{"formula": "zinc blende SiC", "case": "N_C–V_Si center, 3C polytype, charge 0, spin 3/2, about C3v symmetry, nucleus: C with 4 Si at 1.88 to 1.90 Å, 2.91 Å from the atom with the most spin, mean of 6 alike", "xc": "r2SCAN on HSE06 geometries", "remark": "a state with opposed spins is lower; not HSE06's ground state; in a test radical the isotropic part was over 25% off the all-electron value", "¹³C Fermi contact term a [MHz]": 6.93, "dipolar ¹³C hyperfine coupling constant T (A∥ = a_iso + 2T) [MHz]": 1.61}
{"formula": "cubic diamond (C)", "case": "O_C–V_C center, charge 0, spin 1, about C3v symmetry, nucleus: C with 4 C at 1.54 to 1.55 Å, 2.45 Å from the atom with the most spin, mean of 6 alike", "xc": "DD-PBE0 on HSE06 geometries", "¹³C Fermi contact term a [MHz]": 14.0, "dipolar ¹³C hyperfine coupling constant T (A∥ = a_iso + 2T) [MHz]": 1.95, "net unpaired spin inside the atomic Voronoi polyhedron [electrons]": 0.030}
{"formula": "MgO", "sg": "#225", "case": "C_O, charge 0, spin 1, about D3d symmetry, nucleus: C with 6 Mg at 2.18 Å, part of the defect and with the most spin", "xc": "r2SCAN on HSE06 geometries", "remark": "in a test radical the isotropic part was over 25% off the all-electron value", "¹³C Fermi contact term a [MHz]": 61.2, "dipolar ¹³C hyperfine coupling constant T (A∥ = a_iso + 2T) [MHz]": -33.9}
{"formula": "corundum (Al2O3)", "case": "C_Al–V_Al center, charge +3, spin 5/2, about C1 symmetry, nucleus: C with 3 O at 1.28 to 1.29 Å, part of the defect, 6.48 Å from the atom with the most spin", "xc": "r2SCAN on HSE06 geometries", "remark": "in a test radical the isotropic part was over 25% off the all-electron value", "¹³C Fermi contact term a [MHz]": -0.01, "dipolar ¹³C hyperfine coupling constant T (A∥ = a_iso + 2T) [MHz]": 0.18}